{"compound": "reaction Si2Cl6* → 2 SiCl3* on Si-terminated IrSi(011) (axes b < a < c) precovered with 2.5 CH2CHCH2 per nm²", "system": "lateral cell area: 1.57 nm²", "method": "harmonic transition-state theory on r²SCAN+rVV10//rev-vdW-DF2", "remark": "the same calculation in rev-vdW-DF2 missed its lab check on clean surfaces' barriers; the barrier may be too high, as the path starts above the reactants' lowest state; the barrier may be too low, as DFT didn't follow the whole path; may be too fast, as any rise to the separated fragments isn't counted", "log10 of the forward rate constant in s⁻¹ at 200 °C": -15.5, "log10 of the forward rate constant in s⁻¹ at 300 °C": -10.3, "log10 of the forward rate constant in s⁻¹ at 400 °C": -6.6, "log10 of the unblocked reaction probability per gas-surface encounter at 300 °C (no blocking by the layer)": -22.7}
{"compound": "dissociation of adsorbed SiH₂Cl₂ into SiHCl₂* and H* on Si-terminated Mo₃Si(110) bearing 3.7 PF₃ per nm²", "system": "lateral cell area: 1.35 nm²", "method": "optB88-vdW//rev-vdW-DF2", "remark": "not checked against measurements; the layer rearranges into a higher form than its reference, and a lower one may exist; an adsorbed state may be short-lived", "surface reaction energy ΔE, each adsorbate in its own cell [eV]": -0.23}